Q: What does ωB97X-D3(BJ) give for gaseous S(NH2)2 (name: diamidosulfur)?
A: The S-N distance (center to ligand) is 1.675 Å and the N-S-N angle is 110 degrees.